DFT results

PdSi4 in Ccce, no. 68; PBEsol; electronic DOS in a window of about ±0.4 eV centered on the Fermi energy 0.229 states/eV per atom; highest zone-center phonon frequency of the computed cell 387.5 1/cm
Ni4B3 in C2/c, no. 15, under biaxial strain of +2% in the (001) plane, other dimensions fixed; LDA; electronic DOS in a window of about ±0.4 eV centered on the Fermi energy 0.432 states/eV per atom; strain-induced change in total energy 12.49 meV/atom; mean in-plane normal stress in the tension-positive convention 11.87 GPa
RuPtIr4Si6 in I-42m, no. 121, at the lattice parameters of RuPtNi4Si6; PBEsol; electronic DOS in a window of about ±0.4 eV centered on the Fermi energy 0.480 states/eV per atom
vanadium mononitride in P63/mmc, no. 194; PBE; electronic DOS in a window of about ±0.4 eV centered on the Fermi energy 0.457 states/eV per atom
ZrSiCSn in P3m1, no. 156, at the lattice parameters of GeSiCSn; PBEsol; electronic DOS in a window of about ±0.4 eV centered on the Fermi energy 0.724 states/eV per atom
NiAuAg6In4 in Cm, no. 8, under biaxial strain of +2% in the (010) plane, other dimensions fixed; rev-vdW-DF2; electronic DOS in a window of about ±0.4 eV centered on the Fermi energy 0.369 states/eV per atom
TeSe3 in Cmmm, no. 65; r²SCAN; electronic DOS in a window of about ±0.4 eV centered on the Fermi energy 0.538 states/eV per atom
NbWAl10 in P312, no. 149, (0001)-plane biaxial strain: +0.75%; revTPSS (remark: doubtful); electronic DOS in a window of about ±0.4 eV centered on the Fermi energy 0.311 states/eV per atom
Fe7Al2Ga2 in P-6m2, no. 187; PBEsol; electronic DOS in a window of about ±0.4 eV centered on the Fermi energy 0.858 states/eV per atom; spin polarization near the Fermi level -41.95 %; maximum local spin moment 2.409 μB
CoNiSi4 in C2/m, no. 12, -3.6% [100] uniaxial strain, lateral dimensions fixed; PBEsol; electronic DOS in a window of about ±0.4 eV centered on the Fermi energy 0.172 states/eV per atom; strain-induced change in total energy 18.10 meV/atom; uniaxial normal stress (compression negative) -13.16 GPa
Ca3Cu2FeO6 in P4/mmm, no. 123; PBEsol; electronic DOS in a window of about ±0.4 eV centered on the Fermi energy 0.306 states/eV per atom; spin polarization near the Fermi level -43.90 %; maximum local spin moment 2.764 μB
InB2N2Sb in Cm, no. 8; PBEsol; electronic DOS in a window of about ±0.4 eV centered on the Fermi energy 0.133 states/eV per atom
Th2P2SeS in P21/m, no. 11, under 3 GPa pressure; LDA (VWN); electronic DOS in a window of about ±0.4 eV centered on the Fermi energy 0.278 states/eV per atom
TaSi3C4 in P3m1, no. 156; r²SCAN; electronic DOS in a window of about ±0.4 eV centered on the Fermi energy 0.134 states/eV per atom
In6GaSb7 in R3m, no. 160; PBEsol (remark: doubtful); electronic DOS in a window of about ±0.4 eV centered on the Fermi energy 0.048 states/eV per atom
Re2SSe3 in P-6m2, no. 187; PBE+D3(BJ); electronic DOS in a window of about ±0.4 eV centered on the Fermi energy 0.682 states/eV per atom